Simulation summary

Within GGA-PBEsol, Cd4S2TeSe in Pm (1/1 SL) (remark: doubtful: the gap is so narrow that the bands may be inverted) is found to have a hole effective mass (harmonic mean over directions) of 0.147 mₑ.
Within PBE+U, MgCdZn2Te4 in P3m1 (1/1 SL) is found to have a hole effective mass (harmonic mean over directions) of 0.308 mₑ.
Within r²SCAN, MoWS2Se2 in P-6m2 (1/1 SL) is found to have a hole effective mass (harmonic mean over directions) of 0.719 mₑ.
Mg6SSe5 in Cm was studied in r²SCAN, where its hole effective mass (harmonic mean over directions) equals 0.722 mₑ.
YScO3 (yttrium scandate) in P3m1 (1/1 SL) was studied in r²SCAN, where its hole effective mass (harmonic mean over directions) equals 0.925 mₑ.
Within SCAN, K2SeBr3Cl3 in R3m (1/1 SL) (remark: doubtful) is found to have a hole effective mass (harmonic mean over directions) of 1.408 mₑ.
In2GaAlO6 in R3 was studied in WC, where its hole effective mass (harmonic mean over directions) equals 1.632 mₑ.
Within GGA-PBEsol, Cd3STe2 in Imm2 is found to have a hole effective mass (harmonic mean over directions) of 0.144 mₑ.